Computed values

According to DFT (PBE), neutral Na(Pt) in Na2PtO2 [Immm] (under -1.2% of biaxial strain in the (001) plane, 35-atom cell, from the pure elements) has a ΔEf of -0.76 eV.